formula  space group  functional  result
Hf3CrCo8  R3m  DFT (r2SCAN)  N_5d(EF) of Hf in states/(eV·Hf atom) 0.52; N_3d(EF) of Cr in states/(eV·Cr atom) 0.48; N_3d(EF) of Co in states/(eV·Co atom) 1.04
Mn3Sb2  No. 166  DFT (r2SCAN)  N_3d(EF) of Mn in states/(eV·Mn atom) 0.50; N_5s(EF) of Sb in states/(eV·Sb atom) 0.019; N_5p(EF) of Sb in states/(eV·Sb atom) 0.30
YCo4Sb2  No. 136  DFT (r2SCAN)  N_4d(EF) of Y in states/(eV·Y atom) 0.24; N_3d(EF) of Co in states/(eV·Co atom) 0.63; N_5s(EF) of Sb in states/(eV·Sb atom) 0.011; N_5p(EF) of Sb in states/(eV·Sb atom) 0.15
PdPS4  P-1  r2SCAN+rVV10  N_4d(EF) of Pd in states/(eV·Pd atom) 0.69; N_3p(EF) of P in states/(eV·P atom) 0.030; N_3p(EF) of S in states/(eV·S atom) 0.66
Y6GaSe2S3  No. 12  DFT (r2SCAN)  N_4d(EF) of Y in states/(eV·Y atom) 0.54; N_4s(EF) of Ga in states/(eV·Ga atom) 0.003; N_4p(EF) of Ga in states/(eV·Ga atom) 0.24; N_4p(EF) of Se in states/(eV·Se atom) 0.069; N_3p(EF) of S in states/(eV·S atom) 0.059
Sr2PdAu3Ga4  No. 115  DFT (r2SCAN)  N_4d(EF) of Sr in states/(eV·Sr atom) 0.50; N_4d(EF) of Pd in states/(eV·Pd atom) 0.23; N_5d(EF) of Au in states/(eV·Au atom) 0.11; N_4s(EF) of Ga in states/(eV·Ga atom) 0.064; N_4p(EF) of Ga in states/(eV·Ga atom) 0.57
MgRuGe  No. 62  DFT (r2SCAN)  N_4d(EF) of Ru in states/(eV·Ru atom) 0.73; N_4s(EF) of Ge in states/(eV·Ge atom) 0.050; N_4p(EF) of Ge in states/(eV·Ge atom) 0.26
Mg15Mn  No. 187  DFT (r2SCAN)  N_3d(EF) of Mn in states/(eV·Mn atom) 0.75
ZrTi2Co3  P4/mmm  DFT (r2SCAN)  N_4d(EF) of Zr in states/(eV·Zr atom) 0.90; N_3d(EF) of Ti in states/(eV·Ti atom) 0.60; N_3d(EF) of Co in states/(eV·Co atom) 0.20
Sc3Zr3MnAs2  P-62m  DFT (r2SCAN)  N_3d(EF) of Sc in states/(eV·Sc atom) 1.05; N_4d(EF) of Zr in states/(eV·Zr atom) 1.03; N_3d(EF) of Mn in states/(eV·Mn atom) 0.50; N_4s(EF) of As in states/(eV·As atom) 0.008; N_4p(EF) of As in states/(eV·As atom) 0.14
La4GeS3  No. 166  r2SCAN+rVV10  N_5d(EF) of La in states/(eV·La atom) 0.44; N_4f(EF) of La in states/(eV·La atom) 0.095; N_4s(EF) of Ge in states/(eV·Ge atom) 0.001; N_4p(EF) of Ge in states/(eV·Ge atom) 0.16; N_3p(EF) of S in states/(eV·S atom) 0.045
YCo2SnC  Cmcm  DFT (r2SCAN)  N_4d(EF) of Y in states/(eV·Y atom) 0.32; N_3d(EF) of Co in states/(eV·Co atom) 0.68; N_5s(EF) of Sn in states/(eV·Sn atom) 0.018; N_5p(EF) of Sn in states/(eV·Sn atom) 0.18; N_2p(EF) of C in states/(eV·C atom) 0.24